Task: estimate the DFT (r2SCAN) result for Sc4Au3Ga in R-3m, rhombohedral.
Answer: ε_2^inter(3 eV) 9.6 and ε_2^inter(5 eV) 8.0